DFT results

| Formula | Symmetry | Case | Method | Result |
|---|---|---|---|---|
| CaCo2O6 | P-31m, No. 162 | under uniaxial strain of +2.25% in the [11-20] direction | r2SCAN | DOS spin polarization near EF -100 %; maximum spin magnetic moment on a single atom 1.099 μ_B; applied uniaxial stress (σ > 0 for tension) 3.754 GPa |
| EuAg4Sb2 | R-3m | - | PBEsol | DOS spin polarization near EF 74.54 %; maximum spin magnetic moment on a single atom 6.785 μ_B |
| RhCu3 | Pmmm, No. 47 | in the unit cell of AuCu3 | SCAN+rVV10 | DOS spin polarization near EF -36.70 %; maximum spin magnetic moment on a single atom 0.621 μ_B |
| Au2CrO2 | P-3m1, No. 164 | -0.5% (0001) biaxial strain | PBEsol | DOS spin polarization near EF 84.91 %; maximum spin magnetic moment on a single atom 2.263 μ_B; energy difference ΔE with respect to the unstrained lattice 0.632 meV/atom; direction-averaged in-plane stress σip (positive for tension) -1.487 GPa |